First-principles data

According to PBE0-D3(BJ), gaseous Ru(acac)3 (acac: acetylacetonato) has a shortest Ru-O distance (centre to ligand) of 1.992 Å, a longest Ru-O distance (centre to ligand) of 2.015 Å, an intrinsic atomic orbital charge on the central Ru of 1.28 e and a Bader charge on the central Ru of 1.72 e.

According to r2SCAN, interstitial H in amorphous In-Ga-Zn oxide (In:Ga:Zn = 5:1:6) (mean over sites) (remark: a learned potential made the glass; not checked against measurements; the RPA puts such levels lower in energy; some of its traps are shallow in r2SCAN, and may ionise in a larger cell) has a transition level below conduction band (+1/-1) of -0.97 eV and a transition level below conduction band (+1/-1, after any downhill hop at each charge) of -0.96 eV.